Calculated properties

Q: What does SevenNet-l3i5 (machine-learned potential) give for a C(N) center (site 3 of 6) in AlB5N6 (Cm, monoclinic) (1 in 24)?
A: The substitutional energy is 2.89 eV.